First-principles data

| crystal | system | method | Bader charge of Ga (one atom 3.8 Å from the defect's centre) [e] | Bader charge of Ga (mean over 2 atoms 4.0 Å from the defect's centre) [e] | Bader charge of N (mean over 2 atoms 4.0 Å from the defect's centre) [e] |
|---|---|---|---|---|---|
| α-GaN | V_N–Cd_Ga, charge state +2 | r2SCAN | 1.62 | 1.62 | -1.59 |